DFT results

Within r2SCAN, the (11-20) surface plane of Na1 Rh1 S2 in P-3m1, #164 (7.2 Å film) is found to have an ionization energy of 4.8 eV.
Within SCAN+rVV10, the (010) surface plane of Cu2 Ge1 Hg1 S1 Te3 in Cm, #8 (4.2 Å film) is found to have an ionization energy of 5.5 eV.
The (100) surface plane of Ag2 Ba1 S2 Si1 Te2 in C2, #5 (14.2 Å film) was studied in PBEsol (remark: doubtful: the cells may differ in a second way, such as a distortion that only some of them made, so their differences needn't come from the stated change), where its ionization energy equals 5.1 eV.
Within WC, the (11-20) surface plane of silver chloride in R3m, #160 (10.4 Å film) is found to have an ionization energy of 6.5 eV. When AgCl (Fm-3m) is measured, the ionisation energy is 7.55 eV (UPS).
Within r2SCAN, the (010) surface plane of Ga2 Hg1 Se2 in C2/m, #12 (5.6 Å film) is found to have an ionization energy of 5.3 eV.
Within TM, the (100) surface of Ba2MgS2I2 in I4/mmm (7.4 Å film) is found to have an ionization energy of 4.2 eV.
The (10-11) surface plane of Eu2 O2 S1 in P-3m1, #164 (8.9 Å film) was studied in HSE06, where its ionization energy equals 2.3 eV.
Within HSEsol, the (110) surface plane of rock-salt strontium polonide (11.9 Å film) is found to have an ionization energy of 4.3 eV.
Within mBEEF, a (010) film of MgSiPAs (about 8 Å thick ({110} on the underlying tetragonal axes), with Bi for the outermost As) is found to have an ionization energy of 5.2 eV.
Within r2SCAN-L, the (010) surface plane of Hg1 Te3 Zn2 in Cc, #9 (19.8 Å film) is found to have an ionization energy of 5.2 eV.
Within HISS, the (110) surface plane of magnesium cyanamide in I-42d, #122 (6.3 Å film) is found to have an ionization energy of 7.8 eV.
A two-dimensional (2D) nanosheet of Hf4 Se10 Zr1 in C2/m, #12 (1 layer) was studied in HISS, where its ionization energy equals 6.4 eV.
The (010) surface plane of Br1 Na1 O2 in P21/c, #14 (5.7 Å film) was studied in HSE06, where its ionization energy equals 5.4 eV.
The (101) surface plane of Br4 Cl2 Pd1 Rb2 in I4/mmm, #139 (11.8 Å film) was studied in r2SCAN+rVV10, where its ionization energy equals 6.4 eV.
The (11-20) surface plane of Mg2 Pb2 S5 Sn1 in R-3m, #166 (5.9 Å film) was studied in PBEsol, where its ionization energy equals 4.3 eV.
Within LDA, the (001) surface plane of Cd1 Ge2 O6 Sn1 in C2/c, #15 (7.9 Å film) is found to have an ionization energy of 5.6 eV.